Calculated properties

| compound | symmetry | case | method | 50% quantile of the κL-weighted phonon frequency distribution for a 100 nm grain size [1/cm] | 90% quantile of the κL-weighted phonon frequency distribution for a 100 nm grain size [1/cm] |
|---|---|---|---|---|---|
| Na2ZnSiO4 (sodium zinc orthosilicate) | No. 7 | at 600 K | r2SCAN meta-GGA | 63 | 156 |
| YPS4 (yttrium thiophosphate) | No. 142 | at 600 K | r2SCAN meta-GGA | 38 | 91 |